Calculated properties

Compound; System; Theory; Remark; Log10 of the equilibrium fractional coverage by the intact molecule, ignoring reactions (250 °C)
methylated amorphous SiO₂ as a model for SiOCH, with 2.8 Si–CH₃ nm⁻² and 1.4 OH nm⁻²; (3-aminopropyl)triethoxysilane adsorbed, 1.45 nm² cell, gas at 10 Pa; transition-state theory on optB88-vdW//r2SCAN+rVV10; "not checked against measurements; one patch of a glass that a learned potential made; the slab may have a lower form"; -2.0
bare ruthenium(0001); "methoxo(methyl)bis(methylcyclopentadienyl)hafnium adsorbed on a full inhibitor layer of butanethiol (bound by BuSH → C4H9S* + ½ H2; 5.7 per nm²), less one molecule per cell,, 1.57 nm² cell, gas at 10 Pa"; transition-state theory on r2SCAN+rVV10; "not checked against measurements; with estimated vibrations"; -8.3